First-principles data

orthorhombic WMoSSe3 (space group Pmc21, No. 26) was studied in DFT (LDA), where its directional harmonic mean hole mass ⟨1/mh*⟩⁻¹ equals 0.904 m_0.

NiTi (space group P31m) was studied in SCAN, where its N(E) within ~0.4 eV of EF equals 0.870 states/eV per atom, its spin polarization near the Fermi level equals 25.28 % and its largest on-site spin moment equals 0.415 Bohr magnetons.

Within vdW-DF2, Zr replacing Sc (next to 2 As and 3 S) in monoclinic Sc8As4S3 (space group C2/m, No. 12) (1 in every 16 substituted) (remark: doubtful: it includes the strain energy of another functional's geometry) is found to have a substitution energy of 0.92 eV.

rhombohedral Co3Ni (space group R-3m, No. 166) was studied in hybrid DFT (HSE06), where its magnetic moment equals 1.65 μB/atom.

trigonal InAl3P2Sb2 (space group P3m1, No. 156) was studied in DFT (PBEsol) (remark: doubtful: the gap is so narrow that the bands may be inverted), where its electron band mass equals 0.21 m_0.

Within DFT (PBEsol), tetragonal CuGa2Te4(101) surface (space group I-42m, No. 121) (10.3 Å thin film) is found to have a N(E) within ~0.2 eV of EF of 0.552 states/eV per atom.

tetragonal SrCoRuGe2 (space group I-4m2, No. 119) was studied in hybrid DFT (HSE06), where its N(E) within ~0.4 eV of EF equals 0.320 states/eV per atom.

orthorhombic CaMgAuIn(010) surface (space group Cmc21, No. 36) (15.6 Å thin film) was studied in DFT (PBEsol), where its N(E) within ~0.2 eV of EF equals 0.462 states/eV per atom.